According to strained cells' levels (r2SCAN, without spin-orbit coupling), Li1 Mo1 O2 [#2] (temperature: 900, bands: hse06, carriers: electrons, doping: 19) has an electron DP constant of 2.6 eV.